DFT results

1. Ti3S [I-4]: r²SCAN mass density 4.84 g/cm3, E_hull (compound itself excluded from the hull) 24 meV/atom, density of states at the Fermi energy 0.83 per eV per atom
2. ordered Sr0.5Ca0.5Te [P-3m1]: r²SCAN volume per atom 35.0 Å³ per atom
3. Sr2YCu2GaO7(211) [Ima2]: r²SCAN (remark: may be polar) surface energy 1.20 J/m^2
4. ordered Mg0.75Hg0.25Te [I-42m]: r²SCAN magnetization M 0.00 μ_B/atom